First-principles data

GaCoO$_3$ in R3c, rhombohedral by the Bethe-Salpeter equation (on r2SCAN's bands) → BSE binding energy of the lowest singlet exciton 0.708 eV, splitting between the lowest singlet and the lowest bright exciton 232 meV, offset above S$_1$ of the lowest singlet exciton that is not optically dark 0.000 meV, total oscillator strength per unit volume of the lowest-energy bright exciton 0.23 per nm³, oscillator strength of the first bright exciton along its strongest polarization direction 0.3 per nm³, E(S$_1$) − E(T$_1$) 566.3 meV
KSrBi in P63/mmc by HSE06 with spin-orbit coupling → E$_g$ (HSE06+SOC) 0.00 eV, signed inversion gap at the HSE06 level (positive if normal, negative if inverted) -0.01 eV, topological bandgap E$_g$,topo (HSE06) 0.00 eV
ZnPtSr in Pnma, orthorhombic by DFT (r2SCAN) → solar absorption efficiency of a flat surface 44 %, LSPR quality factor −ε′/ε″ (λ = 633 nm) 0.00, R at 633 nm 51 %, T$_{vis}$ (daylight, 10 nm thick film) 26 %
Al$_5$Ni$_2$Zr in I4/mmm, tetragonal by phonons alone in r2SCAN, at 300 K → r2SCAN electron mean free path at 300 K 13.7 nm